thulium sulfide Tm3S4 in Cmmm, (201) facet by DFT-r2SCAN → E_surf 0.61 J/m2